{"formula": "ordered Ag₃P₀.₅As₀.₅", "sg": "No. 187", "xc": "PET-OMAD-S (machine-learned potential)", "mean atomic volume [Å³ per atom]": 18}